{"formula": "Th2Rh9B6", "sg": "P6/mmm", "xc": "r2SCAN", "formation energy [eV per atom]": -0.72}
{"formula": "RbMn2SbTe", "sg": "I4mm", "xc": "r2SCAN+rVV10", "net magnetic moment [μB per atom]": 0.00}
{"formula": "Sr4Mn3O10", "sg": "Cmce", "xc": "r2SCAN+U", "net magnetic moment [μB per atom]": 0.00}
{"formula": "Ca2FeF6", "sg": "Immm", "xc": "PBEsol+U+V (U and V by linear response)", "largest moment of an atom by PBEsol+U+V [μB]": 3.58}